Relaxed structures from a DFT study of Ga on As's site next to Zn on Ga's site in GaAs (F-43m)

They can include metastable forms and reference structures, such as a clean host or a free molecule. Learned potentials proposed many of the starting structures, and made any amorphous part.

A periodic cell (As127Ga128Zn, net moment 1 μB), relaxed in HSE06:
256
Lattice="-11.3671 11.3671 11.3671 11.3671 -11.3671 11.3671 11.3671 11.3671 -11.3671" pbc="T T T"
Zn 11.128 11.127 -11.128
Ga 11.401 8.534 -8.535
Ga 8.538 11.4 -8.531
As 7.108 7.106 -7.107
As 12.793 7.099 -7.1
As 9.957 9.953 -7.121
As 7.102 12.792 -7.099
Ga 5.686 5.684 -5.684
Ga 11.366 5.682 -5.683
Ga 8.534 8.532 -5.696
Ga 5.684 11.366 -5.683
Ga 5.686 17.044 -5.685
As 7.09 4.256 -4.256
As 12.787 4.261 -4.262
As 4.262 7.1 -4.261
As 9.943 7.104 -4.266
As 7.109 9.945 -4.268
As 12.787 9.944 -4.263
As 4.263 12.787 -4.263
As 7.103 15.628 -4.257
Ga 5.662 2.832 -2.832
Ga 11.364 2.841 -2.841
Ga 17.05 2.84 -2.84
Ga 2.853 5.682 -2.822
Ga 8.519 5.682 -2.845
Ga 14.208 5.681 -2.841
Ga 5.686 8.525 -2.845
Ga 11.366 8.523 -2.844
Ga 2.843 11.368 -2.843
Ga 8.526 11.366 -2.844
Ga 5.682 14.207 -2.84
Ga 2.842 17.048 -2.844
Ga 1.653 1.581 -1.581
As 7.098 1.42 -1.42
As 12.786 1.42 -1.42
As 18.472 1.421 -1.421
As 4.255 4.257 -1.39
As 9.942 4.262 -1.424
As 15.63 4.261 -1.422
As 1.423 7.108 -1.417
As 7.107 7.108 -1.423
As 12.786 7.103 -1.423
As 4.264 9.946 -1.424
As 9.948 9.947 -1.423
As 1.422 12.788 -1.421
As 7.106 12.787 -1.422
As 4.263 15.628 -1.42
As 1.423 18.467 -1.424
Ga 5.66 0.008 -0.009
Ga 11.365 -0.002 0.001
Ga 17.056 -0.003 0.003
Ga 8.52 2.841 -0.002
Ga 14.211 2.835 -0.004
Ga 19.872 2.849 0.013
Ga 0.006 5.7 0.016
Ga 5.689 5.691 0.005
Ga 11.365 5.68 -0.004
Ga 17.043 5.688 0
Ga 2.845 8.529 0.003
Ga 8.528 8.527 -0.002
Ga 14.206 8.525 -0.003
Ga 0.002 11.369 0
Ga 5.683 11.367 -0.003
Ga 2.84 14.21 0.001
Ga 0.002 17.053 0
Ga 2.792 2.901 0.108
As 1.485 -1.419 1.419
As 7.091 -1.415 1.415
As 12.789 -1.422 1.422
As 18.496 -1.413 1.413
As 4.268 1.436 1.443
As 9.942 1.418 1.418
As 15.632 1.418 1.42
As -1.412 1.483 1.424
As 7.106 4.264 1.423
As 12.785 4.25 1.409
As -1.426 7.114 1.428
As 4.266 7.112 1.426
As 9.945 7.102 1.416
As 15.625 7.106 1.418
As 1.421 9.948 1.421
As 7.105 9.947 1.417
As -1.419 12.79 1.42
As 4.26 12.787 1.418
As 1.42 15.63 1.423
As -1.41 18.488 1.414
As 4.274 18.458 1.423
As 1.41 4.332 1.499
Ga 5.682 -2.842 2.842
Ga 11.365 -2.842 2.842
Ga 17.066 -2.834 2.834
Ga 8.518 -0.001 2.838
Ga 14.211 -0.002 2.842
Ga 11.366 2.834 2.836
Ga 17.049 2.841 2.843
Ga -2.844 5.686 2.847
Ga 8.527 5.683 2.841
Ga 14.209 5.665 2.824
Ga 0 8.532 2.847
Ga 5.686 8.531 2.843
Ga 11.367 8.519 2.834
Ga -2.839 11.369 2.84
Ga 2.839 11.369 2.842
Ga 8.526 11.365 2.835
Ga -0.001 14.211 2.844
Ga 5.68 14.209 2.837
Ga 2.844 17.048 2.843
Ga -2.833 17.063 2.835
Ga 2.859 0.003 2.858
Ga 5.693 2.847 2.856
Ga -0.006 2.865 2.873
Ga 2.851 5.728 2.887
As 12.784 7.075 4.234
As 7.106 -4.264 4.263
As 12.793 -4.263 4.263
As 4.274 -1.423 4.276
As 9.945 -1.42 4.26
As 15.636 -1.423 4.259
As 1.423 1.424 4.267
As 7.11 1.418 4.271
As 12.789 1.418 4.26
As -1.428 4.279 4.286
As 4.266 4.268 4.272
As 9.945 4.253 4.256
As 15.628 4.259 4.261
As -4.264 7.106 4.264
As 1.417 7.133 4.292
As 7.103 7.102 4.26
As 4.258 9.948 4.261
As 9.941 9.939 4.253
As -1.422 9.951 4.265
As -4.26 12.789 4.258
As 1.419 12.789 4.264
As 7.098 12.782 4.254
As -1.424 15.633 4.262
As 4.264 15.626 4.264
Ga 14.218 8.48 5.638
Ga 5.683 -5.683 5.683
Ga 11.363 -5.68 5.68
Ga 2.844 -2.843 5.686
Ga 8.526 -2.84 5.681
Ga 14.214 -2.842 5.684
Ga 0.001 0 5.681
Ga 5.69 -0.002 5.691
Ga 11.367 0 5.682
Ga -2.844 2.844 5.691
Ga 2.842 2.843 5.686
Ga 8.53 2.839 5.687
Ga 14.208 2.839 5.682
Ga -0.001 5.694 5.698
Ga 5.686 5.685 5.69
Ga 11.366 5.669 5.672
Ga -2.84 8.526 5.684
Ga 2.842 8.543 5.701
Ga 8.523 8.52 5.68
Ga -0.002 11.371 5.687
Ga 5.676 11.367 5.679
Ga 11.373 11.351 5.667
Ga -2.848 14.212 5.685
Ga 2.841 14.208 5.686
Ga 8.511 14.214 5.664
As 12.776 9.868 7.035
As 7.106 -7.105 7.105
As 12.801 -7.112 7.112
As 4.264 -4.265 7.107
As 9.95 -4.261 7.106
As 7.111 -1.422 7.11
As 12.79 -1.421 7.101
As -1.42 1.419 7.104
As 4.263 1.419 7.106
As 9.95 1.419 7.107
As 1.422 4.264 7.108
As 7.103 4.257 7.106
As 12.789 4.259 7.103
As -1.422 7.111 7.114
As 4.261 7.106 7.108
As 9.939 7.081 7.088
As 15.633 7.095 7.098
As -4.262 9.944 7.103
As 7.092 9.941 7.092
As 1.418 9.957 7.116
As -1.426 12.791 7.105
As 4.263 12.788 7.105
As 9.922 12.765 7.079
Ga 11.255 -8.47 8.469
Ga 8.512 -5.665 8.52
Ga 5.68 -2.838 8.525
Ga 11.372 -2.839 8.527
Ga 2.84 -0.001 8.523
Ga 8.529 0.001 8.529
Ga 0.002 2.84 8.524
Ga 5.682 2.839 8.526
Ga 11.369 2.843 8.527
Ga -2.838 5.68 8.527
Ga 2.841 5.684 8.528
Ga 8.523 5.676 8.523
Ga -5.674 8.512 8.52
Ga -0.001 8.53 8.532
Ga 5.682 8.523 8.526
Ga 11.36 8.494 8.502
Ga -2.847 11.368 8.526
Ga 2.844 11.37 8.532
Ga 8.505 11.354 8.518
As 4.26 -1.419 9.947
As 9.95 -1.42 9.947
As 1.422 1.421 9.946
As 7.106 1.421 9.947
As -1.417 4.259 9.947
As 4.263 4.263 9.947
As 9.948 4.262 9.948
As -4.257 7.096 9.948
As 1.421 7.106 9.948
As 7.102 7.099 9.942
As -7.1 9.925 9.931
As -1.425 9.949 9.949
As 4.265 9.946 9.949
As 9.954 9.942 9.884
As 9.923 -7.08 9.969
As 7.098 -4.254 9.951
Ga 8.538 8.531 11.334
Ga 8.526 -2.836 11.369
Ga 0.002 -0.001 11.365
Ga 5.683 0.002 11.366
Ga -2.838 2.838 11.366
Ga 2.843 2.842 11.366
Ga 8.526 2.843 11.367
Ga -5.677 5.675 11.368
Ga 0 5.685 11.367
Ga 5.684 5.683 11.368
Ga -8.508 8.509 11.364
Ga -2.849 8.529 11.368
Ga 2.844 8.525 11.369
As 7.092 -7.092 12.793
As 1.421 -1.422 12.786
As 7.105 -1.417 12.786
As -1.418 1.419 12.787
As 4.264 1.424 12.788
As -4.257 4.256 12.789
As 1.423 4.265 12.787
As 7.109 4.267 12.789
As -1.422 7.107 12.787
As 4.269 7.108 12.79
Ga 5.686 -2.843 14.203
Ga 2.845 -0.003 14.205
Ga 0.005 2.84 14.205
Ga 5.686 2.845 14.209
Ga -2.841 5.685 14.206
Ga 2.847 5.683 14.209
As 4.266 -1.427 15.622
As 1.423 1.417 15.626
As -1.417 4.261 15.627
As 4.263 4.261 15.633
Ga 5.69 -0.005 17.042
Ga 2.853 2.822 17.052
As 4.256 1.391 18.476
Ga 2.792 -0.107 19.832

A periodic cell (As127Ga128Zn, charge -1), relaxed in HSE06:
256
Lattice="-11.3671 11.3671 11.3671 11.3671 -11.3671 11.3671 11.3671 11.3671 -11.3671" pbc="T T T"
Ga 11.365 8.524 -8.525
As 12.786 7.103 -7.103
As 9.943 9.942 -7.106
As 7.125 12.807 -7.107
Ga 11.363 5.682 -5.682
Ga 8.517 8.521 -5.685
Ga 14.211 8.521 -5.688
Ga 5.71 11.391 -5.686
Ga 11.365 11.362 -5.69
As 7.09 4.269 -4.27
As 12.786 4.262 -4.262
As 18.468 4.257 -4.258
As 9.941 7.1 -4.262
As 7.105 9.947 -4.261
As 12.785 9.936 -4.271
As 4.267 12.791 -4.258
As 9.945 12.782 -4.27
Ga 5.683 2.842 -2.842
Ga 11.366 2.84 -2.84
Ga 17.048 2.841 -2.842
Ga 8.518 5.677 -2.842
Ga 14.208 5.684 -2.843
Ga 5.679 8.517 -2.846
Ga 11.364 8.521 -2.844
Ga 2.84 11.391 -2.815
Ga 8.525 11.363 -2.843
Ga 5.683 14.21 -2.842
As 1.422 1.419 -1.42
As 7.107 1.417 -1.418
As 12.792 1.423 -1.424
As 18.474 1.422 -1.423
As 4.255 4.269 -1.435
As 9.943 4.256 -1.418
As 15.628 4.265 -1.421
As 7.106 7.103 -1.419
As 12.786 7.103 -1.42
As 4.264 9.947 -1.42
As 9.946 9.942 -1.42
As 1.418 12.807 -1.4
As 7.102 12.784 -1.423
As 4.259 15.63 -1.421
As 1.422 18.473 -1.42
Ga 0.004 -0.001 0
Ga 5.701 -0.011 0.01
Ga 11.409 -0.017 0.016
Ga 17.055 0.002 -0.003
Ga 2.848 2.842 -0.007
Ga 8.535 2.824 0.01
Ga 14.212 2.844 -0.001
Ga 5.683 5.677 -0.007
Ga 11.365 5.679 0
Ga 17.039 5.686 0.012
Ga 2.84 8.521 -0.008
Ga 8.526 8.521 0.001
Ga 14.203 8.526 0.004
Ga 5.682 11.362 0
Ga 11.364 11.366 -0.001
Ga 2.838 14.219 0.012
Ga 8.522 14.204 -0.003
Ga 5.68 17.046 -0.001
Ga -0.002 17.056 0.004
As 1.422 -1.423 1.422
As 7.128 -1.433 1.432
As 12.857 -1.428 1.427
As 18.472 -1.421 1.42
As -1.418 1.42 1.421
As 4.268 1.418 1.418
As 9.957 1.397 1.432
As 15.643 1.436 1.416
As 1.424 4.261 1.416
As 7.107 4.256 1.418
As 12.786 4.259 1.422
As -1.418 7.105 1.418
As 4.263 7.1 1.416
As 9.948 7.102 1.423
As 15.621 7.106 1.43
As 1.419 9.942 1.418
As 7.104 9.942 1.421
As -1.421 12.787 1.424
As 4.255 12.782 1.42
As 1.418 15.638 1.43
As 7.088 15.615 1.416
As -1.424 18.472 1.424
Zn 11.134 -2.611 2.609
Ga 5.692 -2.845 2.845
Ga 17.037 -2.839 2.839
Ga 2.845 -0.001 2.84
Ga 14.238 0.014 2.844
Ga 19.893 0 2.839
Ga 0.004 2.843 2.839
Ga 5.685 2.84 2.841
Ga 11.37 2.832 2.845
Ga 17.06 2.85 2.84
Ga -2.838 5.689 2.84
Ga 2.843 5.682 2.838
Ga 8.525 5.679 2.84
Ga 14.204 5.681 2.845
Ga 0 8.524 2.84
Ga 5.681 8.521 2.838
Ga 11.367 8.526 2.842
Ga -2.842 11.366 2.846
Ga 2.835 11.362 2.84
Ga 8.524 11.365 2.839
Ga -0.004 14.21 2.846
Ga 5.674 14.198 2.84
Ga 2.844 17.054 2.845
Ga 8.541 -0.017 2.884
As 7.107 -4.267 4.266
As 18.462 -4.262 4.262
As 4.265 -1.423 4.261
As 9.952 -1.428 4.332
As 15.668 -1.376 4.272
As 1.422 1.419 4.26
As 7.101 1.423 4.267
As 12.791 1.417 4.266
As -1.412 4.271 4.26
As 4.263 4.262 4.261
As 9.947 4.259 4.261
As 15.63 4.262 4.263
As -4.262 7.106 4.264
As 1.422 7.103 4.261
As 7.105 7.103 4.26
As 12.789 7.105 4.264
As -1.42 9.944 4.264
As 4.254 9.936 4.26
As 9.949 9.949 4.261
As -4.262 12.786 4.264
As 1.418 12.786 4.264
As 7.084 12.767 4.26
As -1.426 15.628 4.266
As 4.262 15.629 4.263
Ga 12.953 -4.429 4.428
Ga 11.28 -5.644 5.644
Ga 14.17 -2.758 5.645
Ga 5.687 -5.686 5.685
Ga 17.018 -5.676 5.676
Ga 8.51 -2.845 5.712
Ga 5.68 0 5.687
Ga 11.37 0.013 5.712
Ga 2.84 2.842 5.683
Ga 8.524 2.844 5.687
Ga 14.21 2.837 5.685
Ga -2.83 2.852 5.68
Ga 0.003 5.687 5.686
Ga 5.682 5.684 5.683
Ga 11.37 5.681 5.679
Ga -2.842 8.526 5.687
Ga 2.837 8.521 5.686
Ga 8.529 8.526 5.678
Ga -5.684 11.374 5.69
Ga -0.002 11.366 5.687
Ga 5.672 11.354 5.68
Ga -2.849 14.209 5.69
Ga 2.841 14.209 5.682
Ga 8.5 14.181 5.682
As 12.751 -7.085 7.084
As 4.262 -4.264 7.105
As 9.9 -4.272 7.144
As 15.611 -4.227 7.086
As 7.088 -1.417 7.118
As 12.797 -1.376 7.143
As 4.259 1.42 7.103
As 9.941 1.436 7.118
As -4.263 4.263 7.101
As 1.421 4.262 7.105
As 7.104 4.265 7.103
As 12.788 4.262 7.105
As -7.104 7.105 7.105
As -1.42 7.106 7.107
As 4.263 7.103 7.104
As 9.955 7.106 7.096
As -4.26 9.949 7.11
As 1.419 9.944 7.107
As 7.109 9.946 7.097
As -1.424 12.785 7.11
As 4.261 12.787 7.101
As 9.945 12.786 7.106
Ga 11.375 -8.52 8.52
Ga 14.201 -5.676 8.493
Ga 5.674 -2.841 8.535
Ga 11.364 -2.839 8.512
Ga 2.838 -0.013 8.514
Ga 8.522 0.002 8.53
Ga -0.002 2.831 8.516
Ga 5.683 2.841 8.523
Ga 11.365 2.85 8.535
Ga -2.843 5.679 8.522
Ga 2.843 5.681 8.529
Ga 8.537 5.686 8.514
Ga 14.207 5.683 8.524
Ga -5.683 8.525 8.526
Ga 0.003 8.522 8.534
Ga 5.693 8.526 8.516
Ga 11.371 8.528 8.523
Ga -8.519 11.374 8.525
Ga -2.832 11.356 8.542
Ga 2.845 11.367 8.522
Ga 8.529 11.367 8.524
Ga 8.5 -5.682 8.552
As 9.945 -7.107 9.947
As 12.787 -4.262 9.936
As 9.945 -1.421 9.946
As 1.418 1.4 9.926
As 7.102 1.422 9.949
As -1.426 4.248 9.93
As 4.267 4.257 9.943
As -4.266 7.099 9.943
As 1.424 7.1 9.949
As 7.125 7.107 9.926
As -7.099 9.949 9.949
As 9.949 9.946 9.946
As 4.276 9.95 9.93
As 7.084 -4.26 9.967
As 4.255 -1.421 9.951
As 9.945 4.269 9.951
As -1.41 9.934 9.97
Ga 2.839 2.814 11.342
Ga 5.71 5.685 11.342
Ga 8.529 -8.525 11.367
Ga 11.37 -5.683 11.359
Ga 8.524 -2.84 11.368
Ga 5.682 -0.001 11.371
Ga 11.364 0 11.368
Ga 8.525 2.842 11.371
Ga 0.002 5.654 11.353
Ga -8.522 8.526 11.367
Ga -2.827 8.482 11.383
Ga 2.87 8.522 11.352
Ga 8.526 8.527 11.366
As 1.43 4.223 12.743
As 4.302 7.095 12.742
As 7.109 -7.098 12.787
As 1.419 -1.418 12.791
As 7.104 -1.421 12.791
As -1.422 1.42 12.787
As 4.264 1.419 12.787
As 7.105 4.26 12.787
As -1.415 7.034 12.794
As -7.102 7.106 12.789
Ga 2.802 5.723 14.123
Ga 5.681 -2.839 14.213
Ga 2.84 0.007 14.212
Ga 5.678 2.847 14.217
Ga -0.003 2.854 14.206
Ga -2.857 5.654 14.211
Ga 8.517 5.685 14.212
As 4.263 -1.417 15.633
As 1.42 1.43 15.629
As -1.467 4.223 15.639
As 4.242 4.282 15.593
Ga 5.682 -5.684 17.049
Ga 0.003 0.007 17.049
Ga 2.833 2.874 17.043
Ga 2.843 -2.839 17.052
As 1.424 -1.417 18.472
As 4.255 1.435 18.464

A periodic cell (As127Ga128Zn, charge +1, net moment 2 μB), relaxed in DD-r2SCAN (8.6% exact exchange):
256
Lattice="-11.3151 11.3151 11.3151 11.3151 -11.3151 11.3151 11.3151 11.3151 -11.3151" pbc="T T T"
Zn 11.095 11.096 -11.095
Ga 11.339 8.495 -8.495
Ga 8.494 11.34 -8.495
As 7.073 7.074 -7.074
As 12.732 7.07 -7.069
As 9.907 9.908 -7.087
As 7.069 12.733 -7.069
Ga 5.658 5.659 -5.659
Ga 11.312 5.658 -5.657
Ga 16.964 5.661 -5.66
Ga 8.491 8.492 -5.668
Ga 14.142 8.484 -5.653
Ga 5.657 11.313 -5.657
Ga 11.312 11.312 -5.657
Ga 8.483 14.142 -5.653
Ga 5.66 16.965 -5.661
As 7.068 4.243 -4.242
As 12.727 4.244 -4.244
As 18.379 4.244 -4.243
As 4.242 7.069 -4.242
As 9.898 7.075 -4.247
As 15.556 7.071 -4.239
As 7.073 9.899 -4.247
As 12.727 9.9 -4.242
As 4.243 12.728 -4.244
As 9.899 12.727 -4.242
As 7.07 15.557 -4.239
As 4.243 18.38 -4.243
Ga 5.665 2.824 -2.823
Ga 11.316 2.829 -2.828
Ga 16.965 2.827 -2.827
Ga 2.823 5.666 -2.823
Ga 8.487 5.658 -2.831
Ga 14.14 5.656 -2.827
Ga 5.657 8.488 -2.831
Ga 11.312 8.485 -2.829
Ga 2.828 11.317 -2.828
Ga 8.484 11.313 -2.829
Ga 5.655 14.141 -2.827
Ga 2.827 16.966 -2.827
Ga 1.581 1.582 -1.582
As 7.078 1.414 -1.413
As 12.728 1.414 -1.413
As 18.38 1.415 -1.414
As 4.238 4.239 -1.41
As 9.901 4.245 -1.416
As 15.554 4.243 -1.414
As 1.413 7.079 -1.413
As 7.071 7.072 -1.418
As 12.727 7.072 -1.415
As 4.244 9.902 -1.416
As 9.898 9.899 -1.416
As 1.413 12.729 -1.413
As 7.071 12.728 -1.415
As 4.242 15.555 -1.414
As 1.414 18.381 -1.414
Ga 5.672 0 0
Ga 11.316 -0.001 0.002
Ga 16.971 -0.003 0.003
Ga 8.494 2.83 0
Ga 14.144 2.826 0.001
Ga 19.773 2.836 0.01
Ga 0 5.673 0
Ga 5.668 5.669 0.017
Ga 11.316 5.657 -0.001
Ga 16.961 5.662 0.001
Ga 2.829 8.495 0
Ga 8.486 8.487 0.002
Ga 14.139 8.488 -0.002
Ga -0.002 11.317 0.002
Ga 5.656 11.317 -0.001
Ga 11.313 11.314 -0.002
Ga 2.825 14.145 0.001
Ga 8.487 14.14 -0.003
Ga -0.004 16.972 0.003
Ga 5.661 16.962 0.001
Ga 2.835 19.774 0.011
Ga 2.883 2.884 0.125
As 1.469 -1.407 1.408
As 7.074 -1.418 1.419
As 12.731 -1.416 1.417
As 18.402 -1.407 1.408
As 9.902 1.413 1.414
As 15.557 1.412 1.416
As -1.409 1.47 1.408
As 7.077 4.242 1.416
As 12.727 4.24 1.412
As 18.37 4.255 1.42
As -1.419 7.075 1.419
As 4.241 7.078 1.416
As 9.9 7.071 1.412
As 15.551 7.076 1.415
As 1.412 9.903 1.414
As 7.07 9.901 1.412
As -1.417 12.732 1.417
As 4.239 12.728 1.412
As 1.411 15.558 1.416
As 7.075 15.551 1.415
As -1.408 18.403 1.408
As 4.254 18.37 1.42
As 4.27 1.397 1.451
As 1.397 4.271 1.451
Ga 5.656 -2.831 2.831
Ga 11.312 -2.828 2.828
Ga 16.982 -2.823 2.824
Ga 8.489 0.001 2.829
Ga 14.144 -0.002 2.831
Ga 11.317 2.825 2.828
Ga 16.967 2.828 2.832
Ga -2.832 5.657 2.831
Ga 8.492 5.662 2.833
Ga 14.145 5.65 2.823
Ga 0 8.49 2.829
Ga 5.661 8.493 2.833
Ga 11.315 8.486 2.826
Ga -2.829 11.313 2.828
Ga 2.824 11.318 2.828
Ga 8.485 11.316 2.825
Ga -0.003 14.145 2.831
Ga 5.649 14.146 2.823
Ga -2.824 16.983 2.824
Ga 2.827 16.968 2.832
Ga 2.835 -0.01 2.857
Ga -0.011 2.836 2.857
Ga 5.681 2.843 2.854
Ga 2.842 5.682 2.854
As 7.072 -4.245 4.245
As 12.733 -4.243 4.244
As 9.902 -1.414 4.244
As 15.562 -1.416 4.241
As 1.414 1.415 4.25
As 12.73 1.413 4.243
As 9.9 4.236 4.239
As 15.554 4.242 4.245
As -4.246 7.073 4.245
As 7.069 7.07 4.242
As 12.723 7.061 4.234
As -1.415 9.903 4.244
As 4.235 9.901 4.239
As 9.896 9.897 4.24
As -4.244 12.734 4.244
As 1.412 12.731 4.243
As 7.06 12.723 4.234
As -1.417 15.563 4.241
As 4.241 15.554 4.245
As 4.254 -1.42 4.26
As 7.081 1.408 4.255
As 4.243 4.244 4.251
As -1.421 4.255 4.26
As 1.407 7.082 4.255
Ga 11.298 -5.646 5.646
Ga 14.157 8.461 5.633
Ga -5.647 11.299 5.646
Ga 8.46 14.158 5.633
Ga 8.482 -2.822 5.654
Ga 14.145 -2.827 5.658
Ga 5.661 0 5.669
Ga 11.316 0.002 5.658
Ga 2.826 2.827 5.665
Ga 8.492 2.831 5.665
Ga 14.142 2.826 5.659
Ga 11.314 5.647 5.653
Ga -0.001 5.662 5.669
Ga 5.66 5.661 5.666
Ga -2.823 8.483 5.654
Ga 2.83 8.493 5.665
Ga 8.483 8.484 5.659
Ga 0.001 11.317 5.658
Ga 5.646 11.315 5.653
Ga -2.828 14.147 5.658
Ga 2.825 14.143 5.659
As 12.712 9.864 7.045
As 9.863 12.712 7.045
As 12.725 -7.076 7.077
As 9.899 -4.237 7.073
As 7.075 -1.414 7.079
As 12.731 -1.413 7.071
As 4.242 1.414 7.076
As 9.903 1.413 7.076
As 1.413 4.243 7.076
As 7.07 4.239 7.074
As 12.728 4.24 7.072
As -1.415 7.076 7.079
As 4.238 7.071 7.074
As 9.894 7.055 7.06
As -4.238 9.899 7.073
As 1.412 9.904 7.076
As 7.054 9.895 7.06
As -7.077 12.726 7.077
As -1.414 12.732 7.071
As 4.239 12.729 7.072
Ga 11.189 -8.431 8.431
Ga -8.431 11.19 8.431
Ga 8.46 -5.633 8.473
Ga 5.65 -2.822 8.485
Ga 11.314 -2.82 8.486
Ga 2.825 0 8.486
Ga 8.487 0.003 8.491
Ga -0.001 2.825 8.485
Ga 5.655 2.828 8.49
Ga 11.314 2.83 8.49
Ga -2.823 5.65 8.485
Ga 2.827 5.656 8.49
Ga 8.483 5.653 8.488
Ga -5.634 8.461 8.473
Ga 0.002 8.488 8.491
Ga 5.652 8.484 8.488
Ga 11.304 8.459 8.479
Ga -2.821 11.315 8.485
Ga 2.829 11.315 8.49
Ga 8.458 11.305 8.48
As 9.906 9.907 9.846
As 9.863 -7.044 9.918
As 7.06 -4.233 9.907
As 4.239 -1.411 9.903
As 9.9 -1.412 9.903
As 1.413 1.414 9.901
As 7.071 1.415 9.903
As -1.412 4.24 9.903
As 4.243 4.244 9.902
As 9.899 4.243 9.903
As -4.234 7.061 9.907
As 1.415 7.072 9.903
As 7.069 7.07 9.898
As -7.045 9.864 9.918
As -1.413 9.901 9.903
As 4.242 9.9 9.903
Ga 8.485 -2.825 11.315
Ga 5.656 0.002 11.314
Ga 2.828 2.829 11.314
Ga 8.484 2.83 11.317
Ga 0.001 5.657 11.314
Ga 5.657 5.658 11.318
Ga -2.826 8.486 11.315
Ga 2.829 8.485 11.317
Ga 8.494 8.495 11.291
As 1.412 -1.414 12.728
As 7.07 -1.412 12.729
As -1.415 1.413 12.728
As 4.244 1.417 12.728
As 1.416 4.245 12.728
As 7.074 4.247 12.732
As -1.413 7.071 12.729
As 4.247 7.075 12.732
Ga 5.661 -2.832 14.138
Ga 2.829 0 14.136
Ga -0.001 2.83 14.136
Ga 5.657 2.831 14.143
Ga -2.833 5.662 14.138
Ga 2.83 5.658 14.143
As 4.242 -1.416 15.552
As 1.413 1.414 15.551
As -1.416 4.242 15.552
As 4.242 4.243 15.562
Ga -0.001 0 16.958
Ga 2.823 2.823 16.965
